DFT results

At the ωB97X-D3(BJ) level, gaseous CoBr(CO)2⁺ (quartet, cation of: bromodicarbonylcobalt) shows an internuclear separation R(Co–Br) of 2.205 Å, a center–ligand internuclear distance R(Co–C) of 2.081 Å, a narrowest Br–Co–C angle of 117 °, a widest Br–Co–C angle of 118 ° and a carbon–cobalt–carbon angle of 117 °.